Within LDA, Ba2SrPbTe4 (P2/m) (remark: doubtful) is found to have an electron band mass of 0.41 m_e.

Ga2Al2As3Sb (Cmm2, orthorhombic) was studied in r2SCAN+D3(BJ), where its electron band mass equals 0.10 m_e.